First-principles data

| Formula | Space group | Case | Theory | Remark | Result |
|---|---|---|---|---|---|
| Mo substituting for one Al atom in the outermost atomic layer of Al-terminated Al3Ta(110) | - | - | BEEF-vdW on rescaled rev-vdW-DF2 geometries | the same calculation in rev-vdW-DF2 missed its lab check on pure metals | substitution energy (Mo taken from solid Mo, Al returned to solid Al) 2.00 eV; segregation energy (from the like site 5.3 Å deep, negative if this site is favored) 0.43 eV |
| the reaction CH3O* → HCHO* + H* on Si-terminated C54-TiSi2(111) | - | - | RPBE//rev-vdW-DF2 | - | activation barrier from the adsorbed reactant 1.30 eV |
| α-cristobalite SiO2(101) with 4.9 single silanols per nm² | - | reaction O-SiMe3* + ZrCl4 → O-ZrCl3* + SiMe3Cl (inhibitor's displacement; following O-H* + SiMe3(NMe2) → O-SiMe3* + HNMe2; the grafted Si is bonded to one O of the surface), 1.63 nm² cell | ωB97M-V//r²SCAN+rVV10 | not checked against measurements; a higher saddle may lie on the way | activation barrier (from the adsorbed state) 1.74 eV; transition-state energy (relative to the separated reactants) 0.55 eV; reverse barrier (from the adsorbed products) 1.46 eV; overall barrier (largest rise from any state to a later one, desorption included) 1.74 eV |
| wz-AlN with a cation-site Ga concentration of 16.7% | - | fully relaxed, one Al40Ga8N48 SQS, lowest unconstrained polarization switching pathway found for 48 f.u. | HSE06 on r²SCAN+rVV10 geometries | - | calculated band gap (at the transition state) 4.75 eV |
| dissociative electron attachment to gas-phase H3PO4 yielding H⁻ and HOPO2OH | - | parent molecule: phosphoric acid | PBE0-D3(BJ)//ωB97X-D3(BJ) | not checked against measurements | thermochemical threshold energy at 0 K 3.99 eV |
| gas-phase reaction ScF2 → ScF + F | - | - | a collision-limit estimate on PBE0-D3(BJ) | not checked against measurements; a ground state's spin is unsure | log10 of an upper bound on the high-pressure rate constant in s⁻¹ (200 °C) -53.5; log10 of an upper bound on the high-pressure rate constant in s⁻¹ (300 °C) -41.5; log10 of an upper bound on the high-pressure rate constant in s⁻¹ (400 °C) -33.0 |
| amorphous HfO2 surface with an OH density of 6.7 nm⁻² | - | reaction O-H* + BuCN → O-(BuCN·H)* (BuCN = pentanenitrile), in-plane cell area 1.19 nm², pressure of the gas 10 Pa | transition-state theory on HSE06-D3(BJ)//r²SCAN+rVV10 | r2SCAN+rVV10 missed its lab check on sticking probabilities; one patch of a glass that a learned potential made | Arrhenius activation energy of the reaction from the adsorbed state (250 °C) 1.29 eV; log10 of the rate constant of the reaction from the adsorbed state in s⁻¹ (250 °C) -1.8; log10 of the reverse rate constant in s⁻¹ (250 °C) -0.4; log10 of the forward rate per site in s⁻¹, ignoring the reverse reaction (250 °C) -4.4 |
| V_O + H near the interface of a-HfO2 on a-InGa3Zn2O8 | - | 0.7 Å into the a-InGa3Zn2O8 from interface 2 | hybrid DFT (HSE06) | one site in one model; not checked against measurements | binding energy (positive if bound) relative to a free H atom (charge +1 before and after) 3.22 eV |
| gas-phase reaction CH3NCH2 → CH2N + CH3 | - | - | PBE0-D3(BJ) | - | reaction enthalpy at 298 K 299.6 kJ/mol; reaction entropy at 298 K and 1 bar 159 J/(mol K) |
| corundum (aluminum oxide) | - | Pt_Al defect | DD-RSH-CAM | - | zero phonon line (hole capture at charge 0) 5.06 eV; relaxation energy (hole capture at charge 0) 1.70 eV; mean phonon energy (hole capture at charge 0) 77 meV; lower bound on the Huang Rhys factor (hole capture at charge 0) 22.0; classical barrier to nonradiative capture (hole capture at charge 0) 1.66 eV; emission peak if radiative (hole capture at charge 0) 3.36 eV |
| gaseous PbMe⁻ | - | triplet, anion of: methyllead | ωB97X-D3(BJ) | - | zero-point energy 0.920 eV; lowest harmonic wavenumber 398 cm-1; highest harmonic wavenumber 3106 cm-1 |
| P21/c monoclinic phase of ZrO2 with Ba dopants on 6.25% of cation sites and W co-dopants on 6.25% | - | no applied stress, one SQS realization with cell contents Zr28Ba2W2O64 | DFT (PBEsol) | not checked against measurements | mean optical permittivity 5.34 |
| Ge dangling bond with mixed back-bonding (two O, one Ge) near GeO2-covered Ge(001), model 2 | - | 1.1 Å into the amorphous GeO2 from interface 1, total charge +1, reaction: Ge-H + H on an anion → bare Ge + H2 | hybrid DFT (HSE06) | one path at one site in one model; the bonds that change differ from those named; not checked against measurements | forward barrier 1.53 eV; reverse barrier 0.56 eV; reaction energy (final less initial state) 0.97 eV |
| gas-phase dissociative electron attachment e⁻ + TaO(OMe)2 → TaO(OMe)⁻ + OCH3 | - | - | ωB97M-V//ωB97X-D3(BJ) | not checked against measurements | thermochemical threshold energy at 0 K 3.87 eV |
| the aqueous cleavage of the In-O bond of In(OH)2(H2O)-OIn(OH)2(H2O) (a cluster model of In2O3) by H2PO4⁻ | - | 3 further explicit waters, etchant at 1 mol/L, a path on which the metal first binds the new group | ωB97M-V/C-PCM//B3LYP-D4 | this method missed its lab check; the metal has fewer neighbors than in many solids, so may react far more easily than its film; the metal may hold too few waters; ωB97M-V's barriers on metals are below measured ones; forms with a further bridge, which can be much lower, were left out | Gibbs energy barrier at 25 °C (largest rise from the reactants or any minimum reached first) 61.9 kJ/mol; log10 of the Eyring rate per bond in s⁻¹ (25 °C, 1 mol/L of etchant) 2.0 |
| interstitial O in amorphous In-Ga-Zn oxide (In:Ga:Zn = 2:1:1) | - | at a site where it rests at charge 0 as a peroxide ion, with O bonded to Ga at 2.01 Å, In at 2.18 Å, and O bonded to In at 2.20 Å, In at 2.21 Å, In at 2.60 Å | DD-PBE0 | a learned potential made the glass; not checked against measurements, and a related check on crystals missed; a single hole may be bound too weakly; one site in one model | transition level below conduction band (0/-1) 0.76 eV; transition level below conduction band (-1/-2) 1.22 eV; transition level above valence band (0/-1) 2.56 eV; transition level above valence band (-1/-2) 2.09 eV |
| 180° polarization domain wall on (21-30) in wurtzite-structure Ga0.565Sc0.435N | - | an IDB* broken by a kink at every 2.5 cells, which steps forward by shifting these kinks along, for one random draw of 216 sites with no configurational averaging | PBEsol on r²SCAN+rVV10 geometries | not checked against measurements | wall energy 196 mJ/m² |
| titanium adatom on molybdenum (100) | - | - | DFT (PBEsol) | the same calculation in r2SCAN+rVV10 missed its lab check on metal adatoms | adsorption energy from the free atom (negative if bound) -6.519 eV |
| amorphous InGaZnO4 of low density (5.53 g/cm³) | - | O atom (bonded to 1 Ga and 2 Zn at 1.77 to 1.94 Å), defect-free, quenched sample 2 | DFT (r2SCAN) | such values missed their lab check; a learned potential made the glass; the sign means little, as η is near 1 | quadrupole coupling C_Q of ¹⁷O -3.75 MHz; field-gradient asymmetry η 1 |
| Br adsorbed on clean Ir(111), coverage 15.7 nm⁻² | - | reaction Br(g) → Br(surface), surface area of 0.76 nm² per cell | RPBE//r²SCAN+rVV10 | r2SCAN+rVV10 missed its lab check; a rebuilt layer, which a real surface needn't reach | mean reaction energy (from zero up to this coverage) -1.55 eV |
| F-loss channel forming HfH⁻ in DEA to gaseous HfHF | - | - | CCSD(T)//ωB97X-D3(BJ) | not checked against measurements | thermochemical threshold energy at 0 K 6.46 eV |
| gaseous Ru(CO)4(OH2)⁺ | - | doublet, cation of: aquatetracarbonylruthenium | ωB97X-D3(BJ) | - | Hirshfeld spin population on the aqua ligand 0.02 |
| amorphous In-Ga-Zn oxide (In:Ga:Zn = 1:2:1) | - | O vacancy (charge +1; the missing O was bonded to 2 Ga and 1 Zn; nearest metals Zn at 1.8 Å, Ga at 1.9 Å, Ga at 2.3 Å, Ga at 2.9 Å and Ga at 3.6 Å) | DFT (r2SCAN) | not checked against measurements; a learned potential made the glass; this form is never the stable one in HSE06 | standard deviation of the whole ESR pattern from In, Ga and H hyperfine splittings 78.8 mT; standard deviation of the whole ESR pattern from In, Ga and H hyperfine splittings (without the nucleus that adds most) 16.5 mT; participation ratio of the spin (as a share of a cell of about 170 atoms) 0.036 |
| gaseous pivalic acid (tBuCOOH) | - | C atom (bonded to 2 O and C), molecule in isolation | r²SCAN on r²SCAN+rVV10 geometries | - | Bader charge of C (ground state) 1.55 e; Bader charge of C (with the core hole, counting its charge) 0.48 e |
| amorphous Ga2O3 | - | O atom (bonded to 3 Ga; to 4 Ga without the defect; 2.44 Å from the defect) at an O vacancy (charge +2; the missing O was bonded to 3 Ga; nearest metals Ga at 2.1 Å, Ga at 2.1 Å, Ga at 2.3 Å, Ga at 2.7 Å and Ga at 3.1 Å) | DFT (r2SCAN) | such values missed their lab check; a learned potential made the glass | quadrupole coupling C_Q of ¹⁷O 3.95 MHz; field-gradient asymmetry η 0.64 |
| rutile cell of 8 TiO2 formula units with substitution of 1 Al for Ti and 1 F for O | - | lowest-energy config. found, (001) film, -2% biaxial strain, SG Cm, ideal rutile axes a ≤ b, single-domain, 0 K, const. strain | r²SCAN+rVV10 with PBEsol's Born charges and ε∞ | this method missed its lab check; undoped rutile TiO2 comes out much too soft | permittivity between fields of ±1 MV/cm (normal to the film) 95.0; polarization induced by 1 MV/cm (normal to the film, in the stiffer sense) 8.04 μC/cm²; energy density stored at 1 MV/cm (normal to the film, in the stiffer sense) 3.92 J/cm³ |
| P21/c monoclinic phase of Hf0.5Zr0.5O2 with La dopants on 12.5% of cation sites and Nb co-dopants on 12.5% | - | no applied stress, one SQS realization with cell contents Hf12Zr12La4Nb4O64 | r²SCAN+rVV10 | - | effective coordination number of La 6.5; mean bond length of La 2.352 Å; effective coordination number of Hf 6.5; mean bond length of Hf 2.130 Å; effective coordination number of Zr 6.5; mean bond length of Zr 2.141 Å |
| copper cluster (n = 3) on a bare monoclinic-phase ZrO2(-111) substrate | - | lowest-lying isomer found, unreacted with the support | r²SCAN+rVV10 | this method missed its lab check | binding energy per atom against isolated adatoms (positive if bound) 0.86 eV; energy to detach one atom as an isolated adatom 0.89 eV; energy per atom relative to the bulk metal 1.65 eV; binding energy per atom against free atoms (positive if bound) 2.49 eV |
| InAl7N8 | Cm | Mg on Al's site, an ordered alloy, on the 2a site with 4 N neighbours at a mean 1.91 Å | DD-RSH-CAM | a further charge may be stable; this method missed its lab check | highest stable charge 0.00 e; lowest stable charge -1 e |
| Ni11 Zr9 | I4/m | r2SCAN-relaxed structure | PBEsol + Boltzmann transport with a constant relaxation time | the same calculation in r2SCAN missed its lab check on Hall coefficients for a constant mean free path | ordinary weak-field Hall coefficient at 295 K (negative if electron-like) (field along a) 2.60 ×10⁻¹⁰ m³/C; ordinary weak-field Hall coefficient at 295 K (negative if electron-like) (field along c) 6.18 ×10⁻¹⁰ m³/C; ordinary weak-field Hall coefficient at 295 K (negative if electron-like) (averaged over directions) 3.79 ×10⁻¹⁰ m³/C |
| Ni1 Sc1 Si3 | Cmmm | r²SCAN meta-GGA geometry, axes labelled b, a, c from longest to shortest | LAK | - | product ρλ of resistivity and mean free path (constant mean free path, along a) 14.4 ×10⁻¹⁶ Ω m²; product ρλ of resistivity and mean free path (constant mean free path, along b) 48.1 ×10⁻¹⁶ Ω m²; product ρλ of resistivity and mean free path (constant mean free path, along c) 15.0 ×10⁻¹⁶ Ω m²; product ρλ of resistivity and mean free path (constant mean free path, from the conductivity's mean over directions) 19.1 ×10⁻¹⁶ Ω m² |
| bare Si(100), with buckled dimers (p(2×2)) | - | O atom (bonded to C; 4.2 Å above the adsorbate-free surface's top heavy atom; one of 3 alike) of intact adsorbed Mo(CO)6, coverage 0.85 per nm² | HSE06 ΔSCF on r²SCAN+rVV10 geometries | its lab check passed, but had no case like this; at best metastable, as a reacted form is lower; less sure, as electrons probably drifted into a level that the hole pulls down | core-level O 1s binding energy (from the vacuum level of the adsorbate-free surface, calibrated to one measured line) 538.67 eV |